Computed values

| Crystal | Case | Theory | Remark | Result |
|---|---|---|---|---|
| unpassivated silicon (100) in the p(2×2) tilted-dimer structure | surface Si atom (bonded to 3 Si, and to O of the adsorbate; 0.3 Å below the adsorbate-free surface's top heavy atom) beside intact adsorbed Co(CO)3(NO), coverage 0.85 per nm² | PBEsol ΔSCF on r2SCAN+rVV10 geometries | its lab check passed, but had no case like this | Si 2p3/2 binding energy (referenced to the vacuum level of the adsorbate-free surface, calibrated to one measured line) 104.99 eV; Si 2p3/2 core-level shift with respect to the substrate line 0.65 eV |
| α-quartz SiO2(10-10) with 7.6 vicinal silanols per nm² | surface Si atom (bonded to 4 O; 1.3 Å below the surface's top heavy atom; one of 10 alike) | PBEsol ΔSCF on r2SCAN+rVV10 geometries | its lab check passed, but had no case like this | Si 2p3/2 binding energy (referenced to the vacuum level, calibrated to one measured line) 108.54 eV; Si 2p3/2 core-level shift with respect to the substrate line 0.01 eV |